Calculated properties

10-cation-layer rutile (P42/mnm) TiO2(001) slab in vacuum, 2×2 in-plane cell, uptake of 4 H2O per face per 84 Å² by r2SCAN+rVV10 (remark: not checked against measurements) => average Bader charge per cation in cation layer 1 from each surface, both sides averaged 2.30 e, average Bader charge per cation in cation layer 2 from each surface, both sides averaged 2.35 e, average Bader charge per cation in cation layer 3 from each surface, both sides averaged 2.35 e, average Bader charge per cation in cation layer 4 from each surface, both sides averaged 2.36 e, average Bader charge per cation in cation layer 5 from each surface, both sides averaged 2.36 e
a free-standing (110) film of 10 cation layers cut from monoclinic (P21/c) HfO2, bare by r2SCAN+rVV10 (remark: not checked against measurements) => average Bader charge per cation in cation layer 1 from each surface, both sides averaged 2.58 e, average Bader charge per cation in cation layer 2 from each surface, both sides averaged 2.63 e, average Bader charge per cation in cation layer 3 from each surface, both sides averaged 2.65 e, average Bader charge per cation in cation layer 4 from each surface, both sides averaged 2.65 e, average Bader charge per cation in cation layer 5 from each surface, both sides averaged 2.65 e
freestanding (101)-oriented Hf0.5Zr0.5O2 thin film 8 cation layers thick, cut from the ferroelectric orthorhombic Pca2_1 phase, adsorbate-free, polar along c, Hf and Zr ordered in alternate layers by r2SCAN+rVV10 (remark: not checked against measurements) => average net cation charge from Bader analysis in cation layer 1, counted from the face with positive bound charge 2.57 e, average net cation charge from Bader analysis in cation layer 2, counted from the face with positive bound charge 2.65 e, average net cation charge from Bader analysis in cation layer 3, counted from the face with positive bound charge 2.67 e, average net cation charge from Bader analysis in cation layer 4, counted from the face with positive bound charge 2.67 e, average net cation charge from Bader analysis in cation layer 5, counted from the face with positive bound charge 2.67 e, average net cation charge from Bader analysis in cation layer 6, counted from the face with positive bound charge 2.68 e
freestanding (010)-oriented ZrO2 thin film 6 cation layers thick, cut from the ferroelectric orthorhombic Pca2_1 phase, c-axis polarization, substitution of 2 Cl for one O on both sides of the slab (1 per side, cell area 27 Å²) by r2SCAN+rVV10 (remark: not checked against measurements) => average Bader charge per cation in cation layer 1 from each surface, both sides averaged 2.58 e, average Bader charge per cation in cation layer 2 from each surface, both sides averaged 2.68 e, average Bader charge per cation in cation layer 3 from each surface, both sides averaged 2.68 e
isolated GaN(110) slab of 12 cation planes built from the B1 (Fm-3m) phase, pristine surface by r2SCAN+rVV10 (remark: not checked against measurements; it may have no barrier to the lower form; only metastable) => average Bader charge per cation in cation layer 1 from each surface, both sides averaged 1.51 e, average Bader charge per cation in cation layer 2 from each surface, both sides averaged 1.56 e, average Bader charge per cation in cation layer 3 from each surface, both sides averaged 1.66 e, average Bader charge per cation in cation layer 4 from each surface, both sides averaged 1.73 e, average Bader charge per cation in cation layer 5 from each surface, both sides averaged 1.74 e, average Bader charge per cation in cation layer 6 from each surface, both sides averaged 1.73 e
Pbcn SnO2 (100) slab model (α-PbO2 prototype, 8 cation layers, no substrate), pristine surface, indexed using lattice parameters 4.7, 5.7 and 5.2 Å by r2SCAN+rVV10 (remark: not checked against measurements) => average Bader charge per cation in cation layer 1 from each surface, both sides averaged 2.44 e, average Bader charge per cation in cation layer 2 from each surface, both sides averaged 2.59 e, average Bader charge per cation in cation layer 3 from each surface, both sides averaged 2.60 e, average Bader charge per cation in cation layer 4 from each surface, both sides averaged 2.60 e
isolated slab of 8 cation layers cut parallel to the (100) plane of β-Ga2O3 (space group C2/m), pristine surface, indexed using lattice parameters 12.2, 3.0 and 5.8 Å by r2SCAN+rVV10 (remark: not checked against measurements) => average Bader charge per cation in cation layer 1 from each surface, both sides averaged 1.92 e, average Bader charge per cation in cation layer 2 from each surface, both sides averaged 1.96 e, average Bader charge per cation in cation layer 3 from each surface, both sides averaged 1.95 e, average Bader charge per cation in cation layer 4 from each surface, both sides averaged 1.96 e
freestanding (10-10)-oriented α-Al2O3 (corundum structure, R-3c) film 12 cation layers thick, orientation given for a 4.8 × 4.8 × 13.0 Å bulk cell, excess oxygen bound as peroxide, 2 O per 62 Å² cell on each surface by r2SCAN+rVV10 (remark: not checked against measurements) => average Bader charge per cation in cation layer 1 from each surface, both sides averaged 2.50 e, average Bader charge per cation in cation layer 2 from each surface, both sides averaged 2.51 e, average Bader charge per cation in cation layer 3 from each surface, both sides averaged 2.52 e, average Bader charge per cation in cation layer 4 from each surface, both sides averaged 2.52 e, average Bader charge per cation in cation layer 5 from each surface, both sides averaged 2.52 e, average Bader charge per cation in cation layer 6 from each surface, both sides averaged 2.52 e